Calculations on a neutral vacant S site (Va_S) (next to 2 Ta and 1 W) in a sheet of TaNbWSe₄S₂ (27-atom cell, μi = μi(pure element)) with r2SCAN yield a ΔEf of 3.42 eV.

Calculations on neutral Bi on the Sb site (Bi_Sb) in a sheet of BiSbTe₃ (20-atom cell, μi = μi(pure element)) with PET-OMAD-S (machine-learned potential) yield a ΔEf of -0.27 eV.

Calculations on a neutral Pt-on-Ag antisite in Sr2PtAgAs2 in P-6m2 (24-atom cell, from the pure elements) with SevenNet-0 (machine-learned potential) yield a ΔEf of -0.70 eV.

With MACE-MPA-0 (machine-learned potential), we obtain for a neutral Zn vacancy in MgZn in P63/mmc (36-atom cell, Zn-rich) a ΔEf of 0.47 eV.